## α-cristobalite SiO2(101) surface with 4.9 single silanol groups per nm², ordered monolayer of the aminosilane C12H29NSi (O-H* + R-SiMe2(NMe2) → O-SiMe2R* + HNMe2, R = octyl), molecules packed at 2.45 per nm², 2 to a cell
r²SCAN+rVV10 on rev-vdW-DF2 geometries results
remark: this kind of calculation missed its lab check; such changes were mostly too negative
vacuum level shift ΔE_vac on coating, excluding band bending: -0.75 eV

## clean TiN(100) surface, ordered monolayer of the thiol C12H26S (R-SH → RS* + ½ H2, R = dodecyl), molecules packed at 3.74 per nm², 1 to a cell
r²SCAN+rVV10 on rev-vdW-DF2 geometries results
remark: this kind of calculation missed its lab check; such changes were mostly too negative
work function difference (coated minus uncoated): 1.06 eV

## pristine Cu(111), ordered monolayer of C6H6O (R-OH → RO* + ½ H2, R = phenyl), molecules packed at 5.21 per nm², 2 to a cell
optB88-vdW on rev-vdW-DF2 geometries results
remark: this kind of calculation missed its lab check; such changes were mostly too negative; noisy by about 0.05 eV
work function difference (coated minus uncoated): -0.90 eV

## unmodified WO3(001) in the monoclinic phase, ordered monolayer of the amine C6H7N (R-NH2 → RNH2*, R = phenyl), molecules packed at 1.84 per nm², 1 to a cell
r²SCAN+rVV10 on rev-vdW-DF2 geometries results
remark: this kind of calculation missed its lab check; such changes were mostly too negative
vacuum level shift ΔE_vac on coating, excluding band bending: -1.05 eV

## pristine Ru(0001), ordered monolayer of the carboxylic acid C12H24O3 (R-COOH → RCOO* + ½ H2, R = 11-hydroxyundecyl), molecules packed at 3.97 per nm², 1 to a cell
r²SCAN+rVV10 on rev-vdW-DF2 geometries results
remark: this kind of calculation missed its lab check; such changes were mostly too negative
work function difference (coated minus uncoated): -2.70 eV

## pristine Au(111), ordered monolayer of the phosphonic acid C10H6F17O3P (R-PO(OH)2 → RPO3H* + ½ H2, R = 1H,1H,2H,2H-perfluorodecyl), molecules packed at 2.75 per nm², 1 to a cell
BEEF-vdW on rev-vdW-DF2 geometries results
remark: this kind of calculation missed its lab check; such changes were mostly too negative; without the herringbone reconstruction
work function difference (coated minus uncoated): 1.01 eV

## pristine Mo(110), ordered monolayer of the sulfonic acid C18H38O3S (R-SO3H → RSO3* + ½ H2, R = octadecyl), molecules packed at 4.77 per nm², 1 to a cell
BEEF-vdW on rev-vdW-DF2 geometries results
remark: this kind of calculation missed its lab check; such changes were mostly too negative
work function difference (coated minus uncoated): -2.89 eV

## bare (101)-oriented anatase TiO2 substrate, ordered monolayer of the amine C6H7N (R-NH2 → RNH2*, R = phenyl), molecules packed at 5.17 per nm², 2 to a cell
r²SCAN+rVV10 on rev-vdW-DF2 geometries results
remark: this kind of calculation missed its lab check; such changes were mostly too negative
vacuum level shift ΔE_vac on coating, excluding band bending: -2.37 eV

## clean Cu2O(111) surface, ordered monolayer of the thiol C11H25NS (R-SH → RS* + H*, R = 11-aminoundecyl, H* on a surface anion), molecules packed at 4.84 per nm², 3 to a cell
r²SCAN+rVV10 on rev-vdW-DF2 geometries results
remark: this kind of calculation missed its lab check; such changes were mostly too negative; a non-stoichiometric surface may be more stable; the molecules pull a cation off the surface, and may etch it
vacuum level shift ΔE_vac on coating, excluding band bending: -1.63 eV

## 4H-SiC(0001), with one OH on each top Si atom, ordered monolayer of the silanetriol C8H20O3Si (O-H* + R-Si(OH)3 → O-Si(OH)2R* + H2O, R = octyl), molecules packed at 3.49 per nm², 2 to a cell
rev-vdW-DF2 results
remark: this kind of calculation missed its lab check; on the hexagonally stacked one of this polytype's two terraces; such changes were mostly too negative; the silanes aren't cross-linked
vacuum level shift ΔE_vac on coating, excluding band bending: 0.47 eV

## surface-hydroxylated alpha-Al2O3(0001) with bridged OH groups at an areal density of 15.3 nm⁻², ordered monolayer of the aminosilane C16H21NSi (O-H* + R-SiMe2(NMe2) → O-SiMe2R* + HNMe2, R = biphenyl-4-yl), molecules packed at 2.04 per nm², 2 to a cell
optB88-vdW on rev-vdW-DF2 geometries results
remark: this kind of calculation missed its lab check; such changes were mostly too negative
vacuum level shift ΔE_vac on coating, excluding band bending: 0.48 eV

## unmodified HfO2(001) in the monoclinic phase, ordered monolayer of the thiol C11H24S (R-SH → RS* + H*, R = undecyl, H* on a surface anion), molecules packed at 3.79 per nm², 1 to a cell
BEEF-vdW on rev-vdW-DF2 geometries results
remark: this kind of calculation missed its lab check; such changes were mostly too negative
vacuum level shift ΔE_vac on coating, excluding band bending: -1.20 eV